Simulation summary

At the r2SCAN meta-GGA level, an In atom (neighbours O at 2.09, 2.10, 2.11, 2.24 and 2.42 Å; nearest metal Ga at 3.05 Å; 3.4 Å from the defect) at interstitial H (charge +1; as a hydroxyl; nearest metals Zn at 2.4 Å, Zn at 2.4 Å, Zn at 2.7 Å, In at 2.8 Å and Ga at 2.9 Å) in low-density a-InGaZnO₄ model with ρ = 5.24 g·cm⁻³ (remark: such values missed their lab check, which had only other elements; a learned potential made the glass; includes a lasting rearrangement of the glass) shows a nuclear quadrupole interaction constant C_Q(¹¹⁵In) of 358 MHz and a η_Q of 0.34.